DFT results

According to RPBE, C segregated at the Σ5 (210)[001] symmetric tilt grain boundary in bcc W (solute coverage of one atom per 0.90 nm²) (remark: the same calculation in r2SCAN missed its lab check) has a segregation energy from an interstitial site in bulk W (negative if bound) (most stable site) of -2.61 eV.